DFT results

[LDA] Ti2RuCu (Fm-3m): ΔHf = -0.36 eV atom⁻¹
[MS1] Co4SbAs3S4 (P1): ΔHf = -0.49 eV atom⁻¹
[LDA] Ba3Lu4O9 (R32) (remark: doubtful: it includes the strain energy of another functional's geometry): ΔHf = -3.58 eV atom⁻¹
[optB88-vdW] CaAg2Ge2 (I4/mmm) (remark: doubtful: it includes the strain energy of another functional's geometry): ΔHf = -0.31 eV atom⁻¹